HSE06 hybrid DFT gives Mg4Pd3Au (No. 166) a density of states within about 0.4 eV of the Fermi level of 0.297 states/eV per atom.